Calculated properties

According to r²SCAN+rVV10, a free-standing (001) film of 3 cation layers cut from polar orthorhombic (Pca21) Hf0.5Zr0.5O2 (polar axis c, Hf and Zr in alternate planes, with 1 × (F⁻ added on the positive face and O replaced by F on the negative face) per 26 Å² cell) (remark: not checked against measurements) has a mean cation Bader charge in cation layer 1 (counted from the polarization's positive face) of 2.64 e, a mean cation Bader charge in cation layer 2 (counted from the polarization's positive face) of 2.67 e and a mean cation Bader charge in cation layer 3 (counted from the polarization's positive face) of 2.65 e.

According to PBEsol ΔSCF on r²SCAN+rVV10 geometries, a surface Hf atom (bonded to 6 O, and to Cl of the adsorbate; 1.3 Å below the adsorbate-free surface's top heavy atom) beside intact adsorbed AlMe2Cl on bare monoclinic HfO2(-111) (coverage 0.76 per nm²) (remark: its lab check passed, but had no case like this; less sure for a transition metal in a compound) has a core-level Hf 4f7/2 binding-energy shift (relative to the substrate's own line) of 0.10 eV.

According to transition-state theory on r²SCAN+rVV10, the reaction Si-N + NH3 → Si-NH2 + H-N of one molecule with one Si-N bond in Si2N2O glass (one representative scissile bond of 1.69 Å making angles of 90° and 156° at N, first shells: 1 O and 3 N around the attacked Si, 3 Si around the leaving N) (remark: not checked against measurements; a learned potential made the glass; rough, as the saddle's unstable mode wasn't resolved; the attacked bond doesn't fully break; a higher saddle may lie on the way; no tunnelling or back reaction) has a log10 of the prefactor in s⁻¹ (including the zero-point term, 25 °C) of 14.5, a log10 of the rate constant in s⁻¹ (once the molecule is beside the bond, 400 °C) of 2.2, a log10 of the rate per bond in s⁻¹ (in equilibrium with the gas at 1 bar, 400 °C) of -14.1, a log10 of the prefactor in s⁻¹ (including the zero-point term, 400 °C) of 13.5, a log10 of the rate constant in s⁻¹ (once the molecule is beside the bond, 900 °C) of 6.7 and a log10 of the rate per bond in s⁻¹ (in equilibrium with the gas at 1 bar, 900 °C) of -6.1.

At the DFT-r2SCAN level, an O atom (bonded to 2 In and 1 Zn; 3.89 Å from the defect) at interstitial H (charge +1; as a hydroxyl; nearest metals In at 2.5 Å, In at 2.6 Å, In at 2.7 Å, Zn at 2.9 Å and Ga at 3.2 Å) in underdense amorphous InGaZnO4 of density 4.75 g/cm³ (remark: such values missed their lab check; a learned potential made the glass) shows a quadrupole coupling C_Q of ¹⁷O of 4.62 MHz and a field-gradient asymmetry η of 0.80.

According to transition-state theory on optB88-vdW//r²SCAN+rVV10, the reaction TaCl5 → TaCl4* + Cl* at a full inhibitor layer of butanethiol (bound by BuSH → C4H9S* + ½ H2; 5.9 per nm²), less one molecule per cell, on bare molybdenum(110) (surface cell area 1.54 nm², p = 10 Pa) (remark: not checked against measurements; from a constrained structure, not a true saddle; its electronic state is in doubt; the adsorbed precursor is ionized, so this holds only at about one per cell; the product can fall back, so it assumes a further step that takes 1 s; the top may be a constrained point on the way into the layer; with estimated vibrations) has a log10 of the net rate per site in s⁻¹, ignoring competing reactions (250 °C) of -13.3, a log10 of the net rate per site in s⁻¹, ignoring competing reactions (400 °C) of -13.4 and a log10 of the net rate per site in s⁻¹, ignoring competing reactions (550 °C) of -13.5.

At the r²SCAN ΔSCF on HSE06 geometries level, a C atom (bonded to 1 F at 1.39 Å and 3 C at 1.63 Å; bonded to the added F; 0.9 Å into the 4H-SiC from the interface at the Si face (0001) of 4H-SiC) at a C dangling bond (backed by three C, a C on a Si site of the top layer) with added F (charge 0; 0.2 Å into the 4H-SiC from the interface at the Si face (0001) of 4H-SiC) in a stack of SiO2 on the polar faces of 4H-SiC (model 4) (remark: atoms' shifts narrowly missed their lab check; one small model of the interface) shows a core-level C 1s binding-energy shift (relative to the mean line inside the 4H-SiC without the defect) of 4.88 eV.

According to DD-PBE0 on HSE06 geometries, F on C's site in 4H-SiC (P63mc) (4H polytype, charge +2, spin 1/2, on the quasi-cubic site of C, about Cs symmetry, nucleus: Si with 3 C at 1.82 to 1.84 Å, with the most spin, mean of 2 alike) (remark: this charge is never the stable one; the isotropic part lacks core polarization) has an isotropic ²⁹Si hyperfine coupling a of -90.8 MHz and an axial ²⁹Si hyperfine coupling b (A∥ = a + 2b) of -30.9 MHz.

At the DFT-r2SCAN level, Ru2Al3 intermetallic (I4/mmm, No. 139) (Os2Al3-type, uniaxial tension along [100], other stress components relaxed) shows a strain energy (at 1% tensile strain) of 1.1 meV/atom, a strain energy (at 2.5% tensile strain) of 6.9 meV/atom, a strain energy (at 5% tensile strain) of 26.1 meV/atom, a strain energy (at 7.5% tensile strain) of 55.8 meV/atom, a strain energy (at 10% tensile strain) of 94.3 meV/atom and a strain energy (at 12.5% tensile strain) of 139.5 meV/atom.

At the rev-vdW-DF2 level, TiF2* on Si-terminated C54-TiSi2(111) shows a shortest bond from adsorbate Ti to surface Si of 2.64 Å, a shortest bond from adsorbate Ti to surface Ti of 2.97 Å and a longest Ti-F bond length within the adsorbate of 1.80 Å.

According to ωB97M-V//r²SCAN+rVV10, the reaction O-H* + PH3 → O-PH2* + H2 on amorphous SiO2 with 4.1 OH per nm² (1.45 nm² cell) (remark: not checked against measurements; one patch of a glass that a learned potential made; the slab has a lower form) has a reaction energy (from the separated reactants to the adsorbed products) of 0.05 eV, a reaction energy (from the separated reactants to the separated products) of 0.13 eV and a desorption energy of the gaseous product of 0.08 eV.

According to DFT (LDA), Ce-doped polar orthorhombic ZrO2 (Pca2₁) with Ce on 12.5% of cation sites (film orientation (001), 0% biaxial strain, Zr28Ce4O64 simulation cell, one quasi-random structure) (remark: not checked against measurements) has a lattice constant a of 5.243 Å, a lattice constant b of 5.068 Å and a lattice constant c of 5.092 Å.

At the optB86b-vdW level, a vertical heterostructure of bottom MoS2 (AbA), middle WS2 (BcB) and top MoS2 (CbC) monolayers (stacking written from the bottom layer up, anion sites capitalized, lattice mismatch fully accommodated by strain) (remark: not checked against measurements) shows a spacing between the facing atomic planes of layers 1 and 2 (from the bottom) of 3.057 Å and a spacing between the facing atomic planes of layers 2 and 3 (from the bottom) of 3.065 Å.